MgTl2Cl4 in C2/m, (100) surface, 11.6 Å film; GGA-PBEsol; calculated smallest direct gap 3.552 eV
RuIr(10-10) in P-3m1, #164, thickness t = 4.7 Å; r²SCAN; surface energy 2.76 J/m2